Computed values

amorphous SiO2 with 4.1×10¹⁴ OH/cm², MoF6 adsorbed on a full inhibitor layer of ethanol (bound by EtOH + OH* → C2H5O* + H2O; 3.4 per nm²), supercell area 1.45 nm², p_gas = 10 Pa
functional: transition-state theory on optB88-vdW//r2SCAN+rVV10
remark: not checked against measurements; one patch of a glass that a learned potential made; the slab has a lower form; with estimated vibrations
log10 θ_mol,eq (fractional, non-reactive) at 400 °C: -8.5

AbA-BcB-AbA-BcB-stacked 4-layer WSe2, site letters run upward, anions uppercase, external field D/ε0 measured along the upward normal, nuclei fixed, step = V_above − V_below in vacuum once the external field's own potential is taken out
functional: rev-vdW-DF2
remark: not checked against measurements
potential step under an external out-of-plane electric field of 2 V/nm: 4484.2 mV